First-principles data

NbReTe4 (niobium rhenium telluride) (P-6m2, #187) was studied in rev-vdW-DF2, where its enthalpy of formation equals -0.1 eV atom⁻¹.